First-principles data

[optB86b-vdW] Cu₂Mg (Fd-3m, No. 227): elastic stiffness constant C33 = 135 GPa, elastic stiffness constant C44 = 46.3 GPa, elastic stiffness constant C66 = 46.3 GPa [measured: C44 = 42.3 GPa]